First-principles data

Formula, Space group, Method, ΔHf [eV atom⁻¹]
Sc8SnGe3Se4, "R-3m, no. 166", PBEsol, -1.24